First-principles data

At the HSE level, Sr<sub>2</sub>PtO<sub>4</sub> (Imma, orthorhombic) shows a computed band gap of 2.6 eV.
At the DFT-LDA level, InGa<sub>2</sub>As<sub>2</sub>Sb (Cm, monoclinic) shows an average volume per atom of 26 Å³ per atom.
At the r²SCAN level, SrMg2Sn2 (I4/mmm) shows an a of 4.769 Å, a lattice parameter c of 12.38 Å, a density of 4.407 g cm⁻³, a mean nearest-neighbor separation of 3.047 Å, a shortest Sr–X distance (X in the first shell) of 3.667 Å and a distance from strontium to the furthest atom in its first coordination sphere of 3.907 Å.
At the HSE level, NiYSe (Amm2, orthorhombic) shows an electronic density of states near the Fermi level (within about 0.4 eV) of 0.402 states/eV per atom, a G<sub>VRH</sub> of 61.58 GPa, a modulus of elasticity (Hill average) of 156.2 GPa, an ω<sub>max</sub>(Γ) of the simulation cell of 275.6 1/cm, a Poisson's ratio ν<sub>H</sub> in the Hill approximation of 0.269 and a longitudinal acoustic velocity (polycrystalline average) of 5.272 km/s.
At the GGA-PBEsol level, cubic perovskite BaOsO<sub>3</sub> (at 4 GPa) shows a lowest zone-center optical phonon frequency (negative if imaginary) of 125.5 1/cm.
According to PBEsol+D3(BJ), MgCdHgZnTe4 (Pm) (remark: doubtful: it includes the strain energy of another functional's geometry) has an enthalpy of mixing ΔH<sub>mix</sub> from the Pmm2 end members MgCd<sub>2</sub>ZnTe<sub>4</sub> and MgHg<sub>2</sub>ZnTe<sub>4</sub> of 0.358 meV per atom.
At the GGA-PBEsol level, In<sub>4</sub>AlAs<sub>2</sub>Bi<sub>3</sub> (Imm2, orthorhombic) shows a Debye characteristic temperature from elastic data of 175.2 K.
According to r²SCAN, Zr2PdPtCu2In2 (P-4m2) has a density of 10.16 g cm⁻³, a mean nearest-neighbor separation of 2.799 Å, an a of 4.584 Å, a lattice parameter c of 6.543 Å and an average of the 8 shortest interatomic distances from the Pt site of 2.819 Å.
At the PET-OMat-S (machine-learned potential) level, Fe<sub>6</sub>ZnGe (P4/mmm, tetragonal) shows an average volume per atom of 12 Å³ per atom.
According to HSE, RbBrF (I4/mmm) (remark: without LO-TO splitting) has an ω<sub>max</sub>(Γ) of 295 1/cm.
According to r2SCAN+D3(BJ)-ATM, stannite-type copper zinc tin sulfide (+1.5% uniaxial strain along [100]) has an energy relative to the unstrained structure of 0.720 meV per atom and a uniaxial stress σ (positive in tension) of 0.800 GPa.
According to GGA-PBEsol, Cd<sub>2</sub>Mg<sub>2</sub>SSe<sub>3</sub> (Amm2, orthorhombic) has a one-third of the trace of the high-frequency dielectric tensor of 5.753 and a long-wavelength refractive index n<sub>∞</sub> averaged over polarisation directions of 2.399.
At the DFT-LDA level, VWMo<sub>2</sub>S<sub>6</sub>Se<sub>2</sub> (P1, triclinic) (remark: doubtful: it includes the strain energy of another functional's geometry) shows a formation energy per atom of -1.0 eV atom⁻¹.
According to WC, KRb3Pt2H4 (P-4m2, no. 115) (uniaxial [100] strain of -2.4%, laterally clamped) has a computed direct band gap of 1.844 eV.
At the r²SCAN level, TlHF2 (R-3m) (-0.5% uniaxial strain along [0001]) shows an energy relative to the unstrained structure of 0.011 meV per atom and a uniaxial stress σ (positive in tension) of -0.046 GPa.
According to HSE, Zr<sub>2</sub>Ti<sub>3</sub>Al (R-3m, rhombohedral) has an electronic density of states near the Fermi level (within about 0.2 eV) of 1.203 states/eV per atom.
At the r²SCAN level, InAl<sub>2</sub>GaN<sub>2</sub>Sb<sub>2</sub> (Pm, monoclinic) shows a computed band gap of 0.0 eV.
At the SevenNet-l3i5 (machine-learned potential) level, WPtAgAl (F-43m, cubic) shows a formation energy per atom of 0.3 eV atom⁻¹.
At the r²SCAN level, Ta8CuRuRh2 (I4/mmm) shows a lowest zone-center optical phonon frequency (negative if imaginary) of 25.68 1/cm.
According to HISS, MnAl<sub>2</sub>Te<sub>4</sub> (I-42m, tetragonal) has a maximum site-projected spin moment of 4.673 μB.
At the PET-OMat-S (machine-learned potential) level, LaCo<sub>2</sub>Ga<sub>2</sub>B (P4/mmm, tetragonal) (+1.12% shear strain between [100] and [001]) shows an energy relative to the unstrained structure of 0.463 meV per atom and a stress in shear of 0.853 GPa.
At the HSE level, MgSe<sub>2</sub> (R-3m, rhombohedral) (+3.6% biaxial strain in the (0001) plane, other dimensions held) (remark: without LO-TO splitting) shows an ω<sub>max</sub>(Γ) of 285 1/cm.
According to r²SCAN, ZrSi<sub>5</sub>N<sub>8</sub> (R-3m, rhombohedral) (on the lattice of ZrGe5N8) has a mean nearest-neighbor separation of 1.890 Å and a mean first-shell distance at the Si site of 1.983 Å.
According to PET-MAD-S 1.6 (machine-learned potential), Rb<sub>2</sub>InBiBr<sub>4</sub>Cl<sub>2</sub> (P1, triclinic) has an average volume per atom of 38 Å³ per atom.
At the AM05 level, YScGa<sub>2</sub>N<sub>4</sub> (P4mm, tetragonal) shows an average volume per atom of 11 Å³ per atom.
At the SCAN+rVV10 level, LiMgZrAu (F-43m, cubic) shows an electron effective mass of 0.49 m0.
According to GGA-PBEsol, TiZnSb (P4/nmm) has a basal-plane ρλ of 9.426 10⁻¹⁶ Ω m², a (ρλ)_c of 13.34 10⁻¹⁶ Ω m² and a Poisson's ratio ν<sub>H</sub> in the Hill approximation of 0.344.
According to TM, BaPt<sub>3</sub>B<sub>2</sub> (P6/mmm, hexagonal) has an electronic density of states near the Fermi level (within about 0.2 eV) of 0.447 states/eV per atom.
At the HSEsol level, PtNiRu<sub>2</sub> (P4/mmm, tetragonal) shows an average volume per atom of 13 Å³ per atom.
At the rVV10 level, PtS<sub>2</sub>Cl<sub>6</sub> (P-1, triclinic) (remark: without LO-TO splitting) shows an ω<sub>max</sub>(Γ) of 447 1/cm.
At the r2SCAN+SOC level, Ti3NbAl4 (C2) (remark: doubtful: it includes the strain energy of another functional's geometry) shows a formation energy per atom of -0.4 eV atom⁻¹.
According to r2SCAN+SOC, MgZn8 (I4/mmm) has an electronic density of states near the Fermi level (within about 0.2 eV) of 0.283 states/eV per atom.